Computed values

According to DFT-PBEsol, ZrPb2O4 in I4/mmm, no. 139 has a computed energy gap of 1.82 eV.
According to PBEsol+D3(BJ), ordered Ge0.5Si0.5O2 in P-42_1m, no. 113 (ε_biax = +1.6% in the (100) plane) has a computed energy gap of 2.68 eV.
According to EV93, modified spinel Mg2SiO4 has a computed energy gap of 5.29 eV. Experiment gives Mg2SiO4 (forsterite, Pnma) an optical gap of 7.5 eV (single crystal, onset of absorption, possibly excitonic, band gap may be higher, optical transmission).
At the DFT (LDA) level, Y2ScAlN4 in Cmmm shows a computed energy gap of 0.26 eV.
According to PBEsol+DMFT, V2MgS4 in Imm2, no. 44 (under an applied pressure of 4 GPa) has a computed energy gap of 0.33 eV.
According to DFT (LDA), Al4In2As3P3 in P3m1, no. 156 has a computed energy gap of 0.75 eV.
At the evGW0@r2SCAN level, ordered AlP0.5As0.5 in Pmn2_1, no. 31 ([010] axis strained uniaxially by -2.4%) shows a computed energy gap of 2.38 eV.
At the DFT-HSE06 level, CuLiPb2S2F2 in P-4m2, no. 115 (ε_biax = -1.2% in the (001) plane) shows a computed energy gap of 2.10 eV.
According to r2SCAN+SOC, InFe2Si in P4/mmm, no. 123 has a computed energy gap of 0.00 eV.
According to DD-RSH-CAM, C7H6N4S in P-1, no. 2 (under an applied pressure of 0.5 GPa) has a computed energy gap of 4.21 eV.
According to DFT-HSE06, ordered In0.5Ga0.5BAs2 in P1, no. 1 (ε_biax = -0.75% in the (001) plane) has a computed energy gap of 0.90 eV.
At the DFT-HSE06 level, Al3Ga4Sb3As4 in Imm2, no. 44 shows a computed energy gap of 1.04 eV.